Computed values

DFT-HSE06 run on monoclinic Ni7Ca3Si2 in C2/m, Y_Ca (16-fold site), site fraction 1/9 finished: near-Fermi-level density of states (DOS, window half-width ≈ 0.4 eV) = 0.361 states/eV per atom